1. ordered TiSi0.5Ge1.5 in C222, #21, biaxial ε∥ = +1%, (001) plane: GGA-PBEsol (remark: doubtful: the average over energy may be far from the value at the Fermi level itself, and can even change the other way) near-Fermi-level density of states (DOS, window half-width ≈ 0.4 eV) 0.360 states/eV per atom